Simulation summary

Within transition-state theory on optB88-vdW//r2SCAN+rVV10, bis(ethylcyclopentadienyl)ruthenium adsorbed on a full inhibitor layer of 1,2,4-triazole (bound by triazole → C2H2N3* + ½ H2; 5.6 per nm²) on TiN (100), bare (1.78 nm² cell) (remark: not checked against measurements; with estimated vibrations) is found to have an Arrhenius activation energy E$_{a}$,des for desorption of the intact molecule, T = 250 °C of 1.08 eV, a log10 of the molecular desorption rate constant in s⁻¹ at 150 °C of 5.3, a log10 of the molecular desorption rate constant in s⁻¹ at 250 °C of 7.8 and a log10 of the molecular desorption rate constant in s⁻¹ at 350 °C of 9.5.
Within r2SCAN+rVV10, the reaction BuSH → SBu* + H* (by S-H scission; BuSH = butanethiol) on clean Cu(111) surface (0.88 nm² cell) is found to have a d$_{TS}$(S–H) of the bond cleaved in the reaction of 1.67 angstrom, a lower bound on the imaginary frequency of the transition state of 911 cm-1 and a ZPE correction to the transition-state energy, relative to the separated reactants of -0.14 eV.
the reaction Mo(N(CH3)2)* + H* → Mo* + HN(CH3)2* on Si-terminated Mo5Si3(110) was studied in rev-vdW-DF2 (remark: this method missed its lab check; only an estimate, as no saddle converged), where its activation barrier from reactants adsorbed at infinite separation equals 1.66 eV.
Within transition-state theory on rev-vdW-DF2//r2SCAN+rVV10 (no better than guessing on published processes), the initial uptake of PCl3 with no inhibitor on bare Si(100), with buckled dimers (p(2×2)) versus amorphous Si3N4 with 4.3 NH2 and 4.3 NH per nm² (precursor at 10 Pa) (remark: this method missed its lab check on sticking probabilities; first steps on ideal surfaces, not a film's selectivity; one patch of a glass that a learned potential made; the slab has a lower form; this approach missed its lab check on selectivity; uptake on bare Si may be too high) is found to have a log10[r$_{uptake}$(bare Si)/r$_{uptake}$(Si$_{3}$N$_{4}$)] at 400 °C of 1.0, a log10[r$_{uptake}$(bare Si)/r$_{uptake}$(Si$_{3}$N$_{4}$)] at 500 °C of 1.4 and a log10[r$_{uptake}$(bare Si)/r$_{uptake}$(Si$_{3}$N$_{4}$)] at 600 °C of 1.4.
The reaction Ge-O + H2 → Ge-H + H-O of one molecule with one Ge-O bond in non-crystalline GeO$_{2}$ (at one 1.74 Å bond picked as typical, with the attacked Ge bonded to 4 O, and the leaving O to 2 Ge at an angle of 126° to the bond) was studied in r2SCAN+rVV10 (remark: a learned potential made the glass; reducing the cations instead may be far more favourable), where its zero-point energy (ZPE) contribution to the transition state energy, referenced to the isolated molecule and the empty glass equals 0.10 eV and its reaction-energy zero-point correction ΔZPE (free gas and pristine glass as reference) equals 0.25 eV.
Within r2SCAN+rVV10//rev-vdW-DF2, Br atom transfer from adsorbed SiBr$_{2}$N(CH$_{3}$)$_{2}$ to the Si-terminated (112) surface of tetragonal WSi$_{2}$, leaving SiBrN(CH$_{3}$)$_{2}$* (remark: not checked against measurements) is found to have a reaction energy at infinite separation of the adsorbed species of -0.21 eV.
Within HSE06 hybrid DFT, a N$_{O}$ center in polar orthorhombic hafnium dioxide (space group Pca2$_{1}$, orthorhombic) (on the 4a site with 3 Hf + 1 O neighbours at a mean 2.21 Å) (remark: a charge may not be stable; the host's gap may be too narrow; not checked against measurements) is found to have an E(+3/+2) - E$_{VBM}$ of 1.58 eV, an E$_{CBM}$ - E(+3/+2) of 4.49 eV, an E(+2/+1) - E$_{VBM}$ of 1.68 eV, an E$_{CBM}$ - E(+2/+1) of 4.39 eV, an E(+1/0) - E$_{VBM}$ of 1.79 eV and an E$_{CBM}$ - E(+1/0) of 4.28 eV.
Within r2SCAN+rVV10, one Cs atom on free-standing pristine graphene (where it lands) (remark: this method missed its lab check) is found to have a normal distance to the central plane of the 2D layer of 2.89 angstrom.
AlN (aluminium nitride) (space group P6$_{3}$mc, hexagonal) (wurtzite structure, under a constant hydrostatic pressure of 8 GPa, in tension along [0001], other stresses relaxed, stress and strain counted from the hydrostatic state) was studied in r2SCAN meta-GGA (remark: on a k-mesh that may miss the band edges), where its calculated energy gap E$_{g}$ at tensile strain ε = 12.5% equals 3.74 eV, its calculated energy gap E$_{g}$ at tensile strain ε = 15% equals 3.35 eV, its calculated energy gap E$_{g}$ at tensile strain ε = 17.5% equals 3.02 eV, its calculated energy gap E$_{g}$ at tensile strain ε = 20% equals 2.78 eV and its calculated energy gap E$_{g}$ at tensile strain ε = 22.5% equals 2.70 eV.
Within r2SCAN+rVV10, SiH(NMe2)3 adsorbed on hydroxylated bixbyite Y2O3(111), with 3.1 bridging OH per nm² (coverage 0.52 per nm², intact) is found to have a deformation energy of the surface of 1.23 eV, a deformation energy of the adsorbate of 3.85 eV, an interaction energy of the deformed adsorbate and surface of -6.38 eV and a nonlocal correlation contribution to the adsorption energy (dispersion) of -0.71 eV.
An O atom (bonded to 2 Ga and 1 Zn; 3.62 Å from the defect) at an O vacancy (charge +2; the missing O was bonded to 2 Ga and 2 Zn; nearest metals Zn at 2.1 Å, Ga at 2.3 Å, Ga at 2.4 Å, Zn at 2.4 Å and Ga at 2.9 Å) in InGaZnO$_{4}$ in a low-density amorphous state at 5.53 g/cm³ was studied in HSE06 on r2SCAN geometries (remark: such values missed their lab check; a learned potential made the glass), where its C_Q(¹⁷O) equals 4.95 MHz.
Within r2SCAN meta-GGA, the F$_{O}$–Si$_{In}$ complex in bixbyite indium sesquioxide (space group Ia-3, cubic) (in its lowest form at each charge) (remark: not checked against measurements) is found to have a relaxation volume in charge state +2 with the Fermi level at the valence band maximum of -6.4 Å^3, a relaxation volume in charge state +2 with the Fermi level at the conduction band minimum of 4.4 Å^3, a min. slope of formation energy vs. (001) biaxial tensile strain across orientational variants of the defect, q = +2, E$_{F}$ = VBM of 28 meV/%, a max. slope of formation energy vs. (001) biaxial tensile strain across orientational variants of the defect, q = +2, E$_{F}$ = VBM of 90 meV/%, a dE_f/dε for uniaxial stress ∥ [110] (ε > 0 in tension, q = +2, E$_{F}$ = E$_{VBM}$, min. over orientations) of -7 meV/% and a max ∂E$_{form}$/∂ε for [110] uniaxial stress, tension positive, maximum taken over orientations, charge state q = +2, ε$_{F}$ = VBM of 61 meV/%.
Within HSE06-D3(BJ)//r2SCAN+rVV10, the etch step (*O)SiF3 + HF(g) + H2O(g) → *OH + H2O(g) + SiF4(g) (HF breaking the last Si-O back bond, with H2O as the proton's relay; once the site has reacted with 2 HF) on amorphous SiO$_{2}$ (4.1 OH/nm²) (at a site where one Si atom starts bonded to F at 1.56, F at 1.57, F at 1.57, O at 1.60 Å, 1.45 nm² cell) (remark: r2SCAN+rVV10 missed its lab check on barriers; a higher saddle may lie on the way; a lower path may exist; one patch of a glass that a learned potential made; one site of one small amorphous model; the saddle covers only a later part of the step; the saddle covers only part of the step; the surface is metastable, as it has a lower form) is found to have a forward activation barrier starting from the adsorbed reactant of 0.78 eV, an energy of the TS referenced to the separated reactants of -0.32 eV, an E$_{TS}$ − E$_{products}$(ads) of 0.44 eV and a maximum energy climb along the path through desorption, from any state to a later one of 0.93 eV.
NHN* → NH* + N* on Ru(0001) was studied in r2SCAN+rVV10//rev-vdW-DF2 (remark: the same calculation in rev-vdW-DF2 missed its lab check), where its energy barrier for the surface reaction from the adsorbed initial state equals 0.64 eV.
the reaction HfHCl(g) + e⁻ → HfCl⁺(g) + H⁻(g) + e⁻ was studied in CCSD(T)//ωB97X-D3(BJ) (remark: not checked against measurements), where its E$_{th}$ (thermochemical, 0 K) equals 9.17 eV.
A Cu$_{Si}$ center in zinc-blende SiGe (an ordered alloy, charge -2, spin 1/2, about Cs symmetry, nucleus: Ge with 1 Cu at 2.32 Å and 3 Si at 2.37 to 2.42 Å, 3.72 Å from the atom with the most spin, mean of 2 alike) was studied in PBEsol on HSE06 geometries (remark: the isotropic part lacks core polarization), where its a$_{iso}$(⁷³Ge) equals -19.7 MHz and its ⁷³Ge anisotropic hf coupling A$_{aniso}$ (A∥ = A$_{iso}$ + 2A_aniso) equals -2.62 MHz.
Within r2SCAN + SOC + Boltzmann transport with a constant mean free path, K$_{2}$Cu$_{5}$Te$_{5}$ (space group Cmcm, orthorhombic) (r2SCAN structure, axes a < b < c) (remark: not checked against measurements; without dispersion, so weakly bound layers or chains may lie too far apart) is found to have a Δρ$_{⊥}$/ρ$_{0}$ (orbital, averaged over three axes, Bλ = 100 T·nm) of 2.4 %, a Δρ$_{⊥}$/ρ$_{0}$ (orbital, averaged over three axes, Bλ = 1000 T·nm) of 91 %, a longitudinal orbital magnetoresistance Δρ/ρ at Bℓ = 100 T nm, averaged over three axes of 0.83 % and a longitudinal orbital magnetoresistance Δρ/ρ at Bℓ = 1000 T nm, averaged over three axes of 11 %.
Within r2SCAN+rVV10, a free-standing (101) film of 8 cation layers cut from polar orthorhombic (Pca21) ZrO2 (polar axis c, with 3 H2O taken up on each face and 1 × (H⁺ taken off on the positive face and H⁺ added on the negative face) per 37 Å² cell) (remark: not checked against measurements) is found to have a ⟨d(M–OH)⟩ for μ_2-OH on the P+ face of 2.29 angstrom, a Bader charge averaged over OH species bonded to 2 cations at the surface with positive bound charge of -0.71 e, a ⟨d(M–OH)⟩ for μ_3-OH on the P+ face of 2.31 angstrom, a Bader charge averaged over OH species bonded to 3 cations at the surface with positive bound charge of -0.70 e, an avg. H$_{2}$O–cation bond length (H$_{2}$O bound to 1 cation, positive polar face) of 2.29 angstrom and a mean Bader charge on H$_{2}$O bonded to 1 cation at the positive polar face of -0.01 e.
Within harmonic transition-state theory on rev-vdW-DF2, the reaction HCOOH* → CHOH* + O* on Mo(110) precovered with 5.3 Cl per nm² (1.12 nm² cell) (remark: this method missed its lab check on clean surfaces' barriers; the barrier may be too high, as the path starts above the reactants' lowest state; the layer rearranges into a higher form than its reference, and a lower one may exist) is found to have a log10 k$_{b}$ (s⁻¹ per site, unit coverages) at 300 °C of 0.5.
Within transition-state theory on HSE06//r2SCAN+rVV10 with r2SCAN+rVV10's prefactor, one gold atom adsorbed on the bare (0001) face of β-phase Si$_{3}$N$_{4}$ (remark: the same calculation in r2SCAN+rVV10 missed its lab check on barriers; the surface is metastable, as it has a lower form) is found to have a surface-diffusion hop rate per path, lowest-barrier direction, 25 °C of 3.4e-14 s⁻¹, a surface-diffusion hop rate per path, lowest-barrier direction, 100 °C of 5.9e-09 s⁻¹, a surface-diffusion hop rate per path, lowest-barrier direction, 250 °C of 0.0055 s⁻¹ and a surface-diffusion hop rate per path, lowest-barrier direction, 400 °C of 11 s⁻¹.
Within rev-vdW-DF2, the reaction CH3CNC* → CH3C* + CN* on Ni-terminated δ-Ni2Si(100) (axes b < a < c) (remark: not checked against measurements) is found to have a reaction energy at infinite separation of the adsorbed species of -0.39 eV.
The reaction Si-CH3 + H2S → Si-SH + CH4 of one molecule with one Si-CH3 bond in Si$_{27}$C$_{18}$O$_{45}$H$_{54}$ supercell representing low-k OSG (SiCOH) with 2 terminal methyls per 3 Si (at one 1.83 Å bond picked for a low transition state, with the attacked Si bonded to 3 O and 1 C, and the leaving C to 3 H and 1 Si at angles of 111°, 111° and 111° to the bond, at the transition state) was studied in r2SCAN+rVV10 (remark: the glass is a bond-switching model), where its q$_{Bader}$(attacked Si) equals 3.14 e, its net Bader charge on the departing C equals -0.61 e, its net atomic charge of the molecule's S from Bader analysis equals -0.51 e and its q$_{Bader}$(transferred H) equals 0.15 e.
Within HSE06 ΔSCF on r2SCAN+rVV10 geometries, a C atom (in C2H5S; bonded to 3 H and C) of the adsorbed product of the step OH* + EtSH → SEt* + H2O on hydroxylated (0001) surface of α-Al$_{2}$O$_{3}$ with a bridging OH density of 15.3 nm⁻² (coverage 0.73 per nm²) (remark: not checked against measurements; the product may have lower forms) is found to have a C 1s core-electron binding energy shift (ΔCEBE) from C bonded to 3 H and C in an isolated EtSH molecule of -1.74 eV.
Within CCSD(T)//ωB97X-D3(BJ), the gas-phase dissociation MeSO3H → CH3SO3 + H (parent molecule: methanesulfonic acid) (remark: not checked against measurements) is found to have a bond dissociation energy (BDE) at 0 K of 4.63 eV.